Formula, Functional, Remark, Reaction enthalpy at 298 K [kJ mol⁻¹]
gas-phase reaction cyclo[C(CHCH2)CHCHCHCHCH] → cyclo[C(CCH)CHCHCHCHCH] + H2, CCSD(T)//PBE0-D3(BJ), not checked against measurements, 171.4